Calculated properties

optB88-vdW//rev-vdW-DF2 gives the reaction Rh(cod)(Cp)* → Rh(Cp)* + cod* on Rh(211) precovered with 7.3 CO per nm² (1.78 nm² cell, cod: 1,5-cyclooctadiene) (remark: the same calculation in rev-vdW-DF2 missed its lab check on clean surfaces' barriers; an adsorbate's ring lies on the surface, and has nearly left its metal; the barrier may be far too high, as the path may not begin at the reactant's lowest pose; DFT didn't follow the whole path) a barrier height from the adsorbed reactant to the transition state of 1.15 eV.
DFT (r2SCAN) gives a Ga-for-Si substitution next to a C self-interstitial in 4H-carborundum (minimum-energy configuration at every charge state) (remark: not checked against measurements) a defect relaxation volume for q = 0 of 15.0 Å3, a rate of change of formation energy with (001) in-plane biaxial tensile strain at charge 0 of -453 meV/%, a dE_f/dε for uniaxial stress ∥ [100] (ε > 0 in tension, q = 0, min. over orientations) of -309 meV/% and a dE_f/dε for uniaxial stress ∥ [100] (ε > 0 in tension, q = 0, max. over orientations) of -117 meV/%.
RPBE predicts that S diffusion along the [1$\bar{1}$00] symmetric tilt boundary with a (11$\bar{2}$1) boundary plane in hcp Ru (remark: the same calculation in r2SCAN missed its lab check) has an E(substitutional S) − E(most stable S state there) of 0.00 eV, an energy of the S_Ru–v_Ru pair above the most favourable S configuration there of 1.17 eV and a relative energy of the S interstitial or interstitialcy, referenced to the most stable S state there of 1.92 eV.
RPBE//rev-vdW-DF2 predicts that the reaction NiCp2* → Ni(Cp)* + (Cp)* on Ni/Si-terminated NiSi(010) (axes b < a < c) (remark: this method puts whole depositions too far uphill; may include a sideways shift of the top layer, which this method favours) has a ΔE$_{rxn}$ (species adsorbed separately) of -1.64 eV.
r2SCAN-D4//rev-vdW-DF2 predicts that the sublimation 1/2 In2(C4H7O3)2(Me)4(s) → InC6H13O3(g) (C4H7O3 has SMILES COC(=O)C(C)[O-]) (molecular crystal, space group P21) (remark: the same calculation in rev-vdW-DF2 missed its lab check on differences between like compounds) has a vibrationless sublimation energy Δ$_{sub}$E at 0 K of 141.2 kJ/mol and a heat of sublimation at 298 K of 134.4 kJ/mol.
DFT (r2SCAN) predicts that a Zn atom (bonded to 4 O; 3.57 Å from the defect) at an O vacancy (charge +2; the missing O was bonded to 3 In; nearest metals In at 2.2 Å, In at 2.5 Å, In at 3.1 Å, Ga at 3.5 Å and In at 3.5 Å) in amorphous In-Ga-Zn oxide (In:Ga:Zn = 3:1:1) (remark: not checked against measurements; a learned potential made the glass; without the cell's charged background, about 0.2 eV higher per unit of positive charge; with the core hole its sign may differ) has an initial-state contribution to the Zn 1s binding energy shift from the average over Zn atoms in the defect-free film of 0.10 eV and a ΔE$_B$(Zn 1s, initial state) with respect to the same site in the defect-free cell of -0.05 eV.
r2SCAN ΔSCF gives a Na-for-Ca substitution next to an interstitial H atom in fluorite calcium difluoride (charge 0, atom: Ca with 8 F at 2.24 to 2.48 Å and 1 H at 2.31 Å, 2.3 Å from the defect) (remark: such values missed their lab check, which had only other elements) a Ca 2p XPS chemical shift relative to the defect-free host of 0.22 eV, an initial-state contribution to the Ca 2p core-level shift relative to the perfect crystal of 0.27 eV and a ΔE$_B$(Ca 2p) due to final-state effects (vs. the pristine host) of -0.05 eV.
DFT-PBEsol predicts that a Nb-for-Sn substitution next to a Sn monovacancy in rutile tin(IV) oxide (No. 136) (at the lowest point of the migration energy curve) (remark: not checked against measurements) has a charge-state -3 relaxation volume, Fermi level pinned to the valence band edge of 7.2 Å3 and an Ω$_{rel}$ for q = -3 with E$_F$ at the conduction-band minimum of -18.6 Å3.
HISS predicts that a Re-for-Al substitution in wurtzite aluminium nitride (No. 186) (net magnetization 1 μB (q = +3), 2 μB (q = +2)) (remark: such values missed their lab check) has a full width at half maximum of the emission band at 0 K for electron capture at charge +3 of 0.58 eV.
r2SCAN ΔSCF on r2SCAN+rVV10 geometries gives a surface Ti atom (bonded to 8 Si, and to C of the adsorbate; 0.1 Å below the adsorbate-free surface's top heavy atom) beside intact adsorbed CH2 on bare C54-TiSi2(001) (coverage 0.64 per nm²) (remark: its lab check passed, but had no case like this; the thin slab distorts; the surface is metastable, as it has a lower form) a ΔBE(Ti 2p3/2) vs. the substrate peak of 0.34 eV, a Ti 2p3/2 CLS in the initial-state approximation, relative to the substrate peak of 0.69 eV and a ΔBE_final(Ti 2p3/2) vs. substrate peak of -0.35 eV.
r2SCAN+rVV10 predicts that the band of the bend of OH bonded to Si (the higher in wavenumber of 2 such; one mode per cell) at the reacting site after the step O-H* + O-Ru(C5H5)* → (O)2Ru* + CpH (earlier: RuCp2 binds at O-H and loses Cp as CpH) on amorphous SiO2 with 4.1 OH per nm² (1.5 nm² cell) (remark: not checked against measurements; one small patch, and a learned potential made the glass; the product may have lower forms) has an IR intensity per cell from the dynamic dipole normal to the surface of 3.9 km/mol.
hybrid DFT (HSE06) gives a N-for-O substitution next to a Ti-for-Hf substitution in m-hafnium(IV) oxide (charge 0, spin 1/2, on the O site with 3 Hf at a mean 2.08 Å, about C1 symmetry, nucleus: Ti with 6 O at 1.87 to 2.29 Å and 1 N at 1.95 Å, part of the defect, 1.95 Å from the atom with the most spin) (remark: transition-metal guests' couplings missed their lab check; this charge is never the stable one) a ⁴⁷Ti isotropic hyperfine coupling constant of 4.36 MHz and a ⁴⁷Ti anisotropic hyperfine coupling b (A∥ = a + 2b) of -0.39 MHz.
HSE06 on r2SCAN geometries gives a Ga atom (bonded to 4 O; 3.89 Å from the defect) at interstitial H (charge +1; as a hydroxyl; nearest metals Zn at 2.4 Å, Zn at 2.5 Å, Zn at 2.5 Å, Zn at 2.7 Å and In at 3.2 Å) in amorphous phase of In-Ga-Zn-O with 1:1:4 cation stoichiometry (remark: such values missed their lab check; a learned potential made the glass) a ⁷¹Ga quadrupolar coupling constant C_Q of 2.9 MHz.
PBEsol on r2SCAN geometries predicts that an Ag-for-P substitution in hexagonal molybdenum monophosphide (No. 187) (Δμ$_i$ ≤ 0 and vacancy E$_f$ ≥ 0 as the only bounds on the rich limits, no limits from other compounds) (remark: not checked against measurements) has a defect formation energy of dissolved Ag, Mo-rich chemical potentials, bulk Ag reference of 2.50 eV and a defect formation energy of dissolved Ag, P-rich chemical potentials, bulk Ag reference of 4.03 eV.
optB88-vdW//rev-vdW-DF2 gives the reaction SiCHCH2* → CH2CH* + Si* on Al/Cu-terminated η2-CuAl(001) (axes b < c < a) (remark: the same calculation in rev-vdW-DF2 missed its lab check) a barrier height from the adsorbed reactant to the transition state of 0.51 eV.
r2SCAN+rVV10 predicts that the reaction Si-Si + HCl → Si-Cl + H-Si of one molecule with one Si-Si bond in amorphous SiO_x (x = 1.5) in a supercell of composition Si$_{44}$O$_{66}$ (attack on Si bonded to 3 O and 1 Si at one representative 2.37 Å bond, displacing Si bonded to 2 O and 2 Si at 99°, 109° and 117° to the breaking bond) (remark: barely checked against measurements; the glass is a bond-switching model; other bonds change too; probably about 0.2 eV too low, to judge by coupled cluster on molecules) has a relative TS energy ΔE$_{TS}$ (w.r.t. the gas-phase reactant and guest-free glass) of 1.87 eV and a ΔE‡ relative to the molecule's lowest minimum beside the bond of 1.07 eV.
r2SCAN-D4/SMD//B3LYP-D4 gives the aqueous-phase reaction between HF and SiF$_3$(OAl(OH)$_2$(H$_2$O)) producing SiF$_4$ and Al(OH)$_3$(H$_2$O) (1 M undissociated species in pure water, implicit solvent only) (remark: checked against only a few measurements; the continuum hydrates HF too weakly) a change in Gibbs energy on reaction at 25 °C of 12.5 kJ/mol.
DFT (r2SCAN) gives an O atom (bonded to 3 In at 2.00 to 2.12 Å) in amorphous indium-zinc oxide (5:1 In:Zn) (non-defective cell, melt-quench realization 6) (remark: such values missed their lab check; a learned potential made the glass) a C_Q (e²qQ/h) of ¹⁷O of 3.66 MHz and an EFG asymmetry parameter η of 0.54.
r2SCAN ΔSCF on HSE06 geometries predicts that a Si atom (bonded to 4 O at 1.61 to 1.63 Å; 5.2 Å from the defect's centre; 1.4 Å into the amorphous SiO2 from the interface) at interstitial H (charge 0; spin moment 1 μB; 0.9 Å into the amorphous SiO2 from the interface) in a stack of film of SiO$_2$ on (001) Si$_{0.75}$Ge$_{0.25}$ fully strained to Si (remark: atoms' shifts narrowly missed their lab check; one small model of the interface; the alloy is an ordered stand-in; the mean of any spin-split line; the frozen core made Si's shifts 12% too large in test molecules) has a XPS binding-energy shift of Si 2p from the same atom's defect-free value of -0.03 eV.
r2SCAN+rVV10 predicts that SiMe3(NHSiMe3) adsorbed on bare β-Si3N4(0001) (coverage 0.67 per nm², reacted: split into Si2C5H16N (on N and Si) and CH3 (on Si), 1 Si-C bond opened) (remark: not checked against measurements; the surface is metastable, as it has a lower form; other products may be lower) has a reactive adsorption energy E$_{ads}$ vs. gas-phase adsorbate (more negative = stronger binding) of -5.46 eV.
PBE0-D3(BJ) on r2SCAN+rVV10 geometries gives the reaction La-O + HCl → La-Cl + H-O of one molecule with one La-O bond in vitreous LaAlO$_3$ (for cleavage of one 2.28 Å bond selected for a low transition-state energy, where the attacked La has 6 O neighbors and the departing O has 3 La neighbors, with angles of 103° and 114° to the bond at that O) (remark: the same calculation in r2SCAN+rVV10 missed its lab check on reaction energies; a learned potential made the glass; other bonds change too; the search is unsure in glasses with a metal; the molecule falls apart with no barrier; the attacked bond doesn't fully break) a product-state energy with the free molecule plus empty glass as the zero of energy (negative = more stable) of -1.42 eV.
DD-PBE0 predicts that amorphous indium tungsten oxide (In:W = 14:1 in atomic ratio) with interstitial hydrogen (mean across samples, E$_F$ at CBM, reservoir ½H$_2$) (remark: a learned potential made the glass; not checked against measurements; single trapped electrons weren't searched, and may be lower in hybrids) has a defect formation energy at the lowest-energy site, q = +1 of -1.20 eV and a minimum E$_{form}$ over sites (q = -1, non-hydride structures omitted at q = -1) of 0.65 eV.
DFT (r2SCAN) predicts that an In atom (bonded to 6 O at 2.05 to 2.43 Å) in amorphous indium-zinc oxide (1:3 In:Zn) (non-defective cell, melt-quench realization 6) (remark: such values missed their lab check, which had only other elements; a learned potential made the glass; the sign means little, as η is near 1) has a ¹¹⁵In C_Q of -205 MHz and an EFG asymmetry parameter η of 0.93.
DFT (r2SCAN) gives B on Ga's site next to interstitial Be in wurtzite GaN (P63mc) (charge +2, Cs symmetry, local vibrational mode: the 7th highest of 13, mostly of atoms other than the defect's B and Be, in a phonon gap) a modal KE fraction (N neighbour, 1.55 Å from defect B) of 0.03.
one-shot HSE06 on r2SCAN+rVV10 orbitals and geometries predicts that a free-standing fluorite (Fm-3m) CeO$_2$(100) slab with 6 cation layers (adsorbate: O as peroxide, atoms added per face per cell: 1, cell area: 29 Å²) (remark: not checked against measurements) has a surface energy σ (mean of both faces, relative to the crystal and free O2 at 0 K) of 1.45 J/m^2, a relative energy vs. bulk cubic Fm-3m phase and free O$_2$ at 0 K of 443.2 meV per cation, an energy of the peroxide-bearing film minus that of the bare film and the O$_2$ consumed, per added O of -0.116 eV and a change in ionization potential relative to the bare film (from the bulk VBM, averaged over both surfaces) of 0.31 eV.
rev-vdW-DF2//r2SCAN+rVV10 predicts that a neutral Al atom on Ga's site in pristine mixed-dimer-terminated GaP(001)-2×4 (2.36 nm² slab cell) (remark: r2SCAN+rVV10 missed its lab check) has an E$_{seg}$ (layer 6 → top layer), negative if favorable of 0.57 eV, a segregation energy from the sixth atomic layer to the second atomic layer (a fourfold site next to one cation) (negative if favourable) of 0.13 eV, a segregation energy from the sixth atomic layer to the second atomic layer (a fourfold site next to two cations) (negative if favourable) of 0.43 eV, a segregation energy from the sixth atomic layer to the second atomic layer (a threefold site next to one cation) (negative if favourable) of 0.47 eV and an energy of the atom in the fourth layer relative to the sixth layer of -0.03 eV.
HSE06 on r2SCAN+rVV10 geometries gives polar orthorhombic (Pca21) Hf0.5Zr0.5O2 ((101) film at -1% biaxial strain, one quasi-random Hf16Zr16O64 cell, lowest unconstrained path found for polarization reversal in 32 formula units) (remark: not checked against measurements) a polarisation switching barrier of 62.9 meV per formula unit.
HSE06-D3(BJ) on r2SCAN+rVV10 geometries predicts that free-standing monolayer 1H-MoS2 with a vacancy of one Mo and all its six S neighbours (74-atom sheet supercell) has a net spin moment of 6 μ_B, a size of the largest atomic magnetic moment antiparallel to the main moment, integrated over its PAW sphere of 0.21 μ_B, a magnitude of the largest atomic moment in its PAW sphere of 1.12 μ_B and a calculated gap between the filled and empty levels at Γ of 0.69 eV.
HSE06 on r2SCAN geometries gives an O atom (bonded to 1 In, 1 Ga and 2 Zn at 1.94 to 2.20 Å) in amorphous phase of In-Ga-Zn-O with 1:3:6 cation stoichiometry (non-defective cell, melt-quench realization 7) (remark: such values missed their lab check; a learned potential made the glass) a C_Q (e²qQ/h) of ¹⁷O of 2.68 MHz.
r2SCAN on r2SCAN+rVV10 geometries gives a C atom (in C2H6In; bonded to 3 H and In; C-In 2.17 Å) of the adsorbed product of the step O-H* + InMe3 → O-InMe2* + CH4 on hydroxylated (111)-oriented slab of bixbyite In$_2$O$_3$ with 3.4 bridged OH groups per nm² (coverage = 0.56/nm2) (remark: the product may have lower forms) a ground-state QTAIM charge of C of -0.38 e, a net Bader charge of the core-ionized carbon atom, core-hole charge included of -1.20 e and a Bader electrons gained by the adsorbate upon core-hole creation (overestimates the charge transfer) of 0.15.
optB86b-vdW on r2SCAN geometries gives Sb on Si's site in IrSi (Pnma) (remark: not checked against measurements) a solution energy of Sb relative to bulk Sb and bulk Si of 1.38 eV.
DFT-PBEsol predicts that a 4-atom Pd cluster on bare cubic TaN(100), distorted (lowest flat-lying form) (remark: a soft, vacancy-free slab, unlike the real crystal) has a minimum Pd-Pd interatomic distance in the cluster of 2.68 Å, a shortest distance to a surface N atom of 2.14 Å, a Q$_{Bader}$ of the cluster of -1.14 e, a net spin magnetization of the cluster by Hirshfeld partitioning of 0.0 μ_B and a metal–support adhesion energy of the whole cluster, with the free cluster held in its adsorbed shape (positive if bound) of 9.03 eV.